First-principles data

DFT (r2SCAN) gives a nitrogen dangling bond with two Al neighbours and one Ga neighbour plus an added F atom, near the interface of Si₃N₄ grown on the polar faces of Al₀.₂₅Ga₀.₇₅N (1.0 Å deep in Al₀.₂₅Ga₀.₇₅N, interface 2, N-face (0001̄) Al₀.₂₅Ga₀.₇₅N/Si₃N₄) (remark: one site in one model; the site was built around H, so may be tight; a lower structure may be missing; a nearby site is lower; a lower state of another sort isn't counted; not checked against measurements) a F binding energy, EF at the valence band top of Al₀.₂₅Ga₀.₇₅N, reference interstitial F 6.0 Å into Al₀.₂₅Ga₀.₇₅N, positive when bound of 2.64 eV.